First-principles data

r²SCAN + T-matrix and Boltzmann transport predicts that Cu on C's site in 3C-SiC (space group F-43m) (neutral, 3 unpaired electrons, 1e20 defects/cm³) (remark: this method missed its lab check; leaves out scattering by the defect's spin or reorientation; may not be converged in the phonon mesh) has a lattice thermal conductivity at 300 K (free paths limited by boundaries to 20 nm) of 28.9 W/(m K), a lattice thermal conductivity at 300 K (free paths limited by boundaries to 100 nm) of 61.6 W/(m K) and a lattice thermal conductivity at 300 K (free paths limited by boundaries to 1000 nm) of 99.7 W/(m K).

r²SCAN + T-matrix and Boltzmann transport predicts that a S-on-N substitution (S_N) in beta-trisilicon tetranitride (N 2c site on the threefold axis, -1 charge state, free-carrier scattering neglected, defect concentration 1 × 10²⁰ cm⁻³) (remark: this method missed its lab check on dopants that give free carriers; the defect's scattering is probably a little low; this method makes the pure crystal's conductivity far too high) has a lattice thermal conductivity at 300 K (perpendicular to c) of 79.5 W/(m K) and a lattice thermal conductivity at 300 K (along c) of 150 W/(m K).

r²SCAN + T-matrix and Boltzmann transport predicts that Zr on Al's site in alpha-Al2O3 (space group R-3c) (neutral, 1 unpaired electron, 1e20 defects/cm³, averaged over directions) (remark: this method missed its lab check; leaves out scattering by the defect's spin or reorientation) has a lattice thermal conductivity at 300 K (with only the defect's mass change) of 32.1 W/(m K) and a lattice thermal conductivity at 300 K (with only the defect's force-constant change) of 30.3 W/(m K).

PBEsol (partly with r²SCAN force constants) + T-matrix and Boltzmann transport gives F at an interstitial site (F_i) in monoclinic hafnium(IV) oxide (space group P2_1/c, #14) (q = -1, defect density 1×10²⁰ cm⁻³, without phonon-carrier scattering, orientational average) (remark: the same calculation in r2SCAN missed its lab check on dopants that give free carriers; the defect's scattering is probably a little low; the host's anharmonic force constants fit less well than usual) a lattice thermal conductivity at 300 K (with only the defect's force-constant change, as if it had no mass) of 10.9 W/(m K).